Calculated properties

r²SCAN gives RuMg (space group P63/mmc, hexagonal) (remark: the magnetic order is undecided) a largest atomic moment of 0.32 μB, a magnetisation of 0.00 T, a size of the spin polarisation at Fermi level of 0.00 % and a lead of parallel spins over the best other order of -4 meV per magnetic atom.
r²SCAN predicts that AuRh5C4 (space group P21/c, monoclinic) (remark: the magnetic order is undecided) has a largest atomic moment of 0.23 μB, a magnetisation of 0.03 T, a size of the spin polarisation at Fermi level of 1 % and a lead of parallel spins over the best other order of 0.0 meV per magnetic atom.
r²SCAN gives CoNdSi (space group I41md, tetragonal) (remark: 4f moments left out) a largest atomic moment of 1.24 μB, a magnetisation of 0.00 T, a size of the spin polarisation at Fermi level of 0.00 % and a lead of parallel spins over the best other order of -11 meV per magnetic atom.
r2SCAN+U gives Fe4Mo3O15 (space group R3) (remark: the magnetic order is undecided) a largest atomic moment of 3.89 μB, a magnetisation of 0.00 T and a lead of parallel spins over the best other order of -143 meV per magnetic atom.
r2SCAN+rVV10 gives VPo2 (space group C2/m, monoclinic) a largest atomic moment of 1.81 μB, a magnetisation of 0.00 T, a size of the spin polarisation at Fermi level of 0.00 % and a lead of parallel spins over the best other order of -13 meV per magnetic atom.
r²SCAN gives Be2Co2Sm (space group I4/mmm, tetragonal) (remark: 4f moments left out) a largest atomic moment of 1.13 μB, a magnetisation of 0.00 T, a size of the spin polarisation at Fermi level of 0.00 % and a lead of parallel spins over the best other order of -62 meV per magnetic atom.
r²SCAN gives Nb4Gd3O3 (space group I4/mmm, tetragonal) a largest atomic moment of 6.95 μB, a magnetisation of 0.00 T and a size of the spin polarisation at Fermi level of 0.00 %.
r²SCAN predicts that Ni4Sr8O15 (space group C2/m, monoclinic) (remark: the magnetic order is undecided) has a largest atomic moment of 0.80 μB, a magnetisation of 0.08 T, a size of the spin polarisation at Fermi level of 71 % and a lead of parallel spins over the best other order of 0.0 meV per magnetic atom.
r²SCAN gives Cu2Ti (space group I4/mmm, tetragonal) a largest atomic moment of 0.51 μB, a magnetisation of 0.00 T, a size of the spin polarisation at Fermi level of 0.00 % and a lead of parallel spins over the best other order of -13.3 meV per magnetic atom.
r2SCAN+U+rVV10 gives Co3Si4O10F2 (space group P-1, triclinic) (remark: the magnetic order is undecided) a largest atomic moment of 2.63 μB, a magnetisation of 0.47 T and a lead of parallel spins over the best other order of 0.0 meV per magnetic atom.
r²SCAN gives Mn4RhIr (space group P4/mmm) a largest atomic moment of 3.77 μB, a magnetisation of 0.01 T, a size of the spin polarisation at Fermi level of 7 % and a lead of parallel spins over the best other order of -302 meV per magnetic atom.
r²SCAN predicts that Ru3Mn (space group Pmmn, orthorhombic) has a largest atomic moment of 3.21 μB, a magnetisation of 0.00 T, a size of the spin polarisation at Fermi level of 0.00 % and a lead of parallel spins over the best other order of -68 meV per magnetic atom.
r2SCAN+U gives Cs3Cu5Mg3F24 (space group Cm) (remark: the magnetic order is undecided) a largest atomic moment of 1.23 μB, a magnetisation of 0.04 T and a lead of parallel spins over the best other order of -62 meV per magnetic atom.
r²SCAN predicts that Cd3Cr9TeS15 (space group P1) has a largest atomic moment of 3.29 μB, a magnetisation of 0.59 T and a lead of parallel spins over the best other order of 9 meV per magnetic atom.
r²SCAN gives Al3CoFe (space group P3m1, trigonal) a largest atomic moment of 2.42 μB, a magnetisation of 0.00 T, a size of the spin polarisation at Fermi level of 0.00 % and a lead of parallel spins over the best other order of -21 meV per magnetic atom.
r²SCAN predicts that Fe2CrEr9Tb9Te6 (space group P-62m, hexagonal) (remark: 4f moments left out) has a largest atomic moment of 3.45 μB, a magnetisation of 0.06 T, a size of the spin polarisation at Fermi level of 22 % and a lead of parallel spins over the best other order of 50 meV per magnetic atom.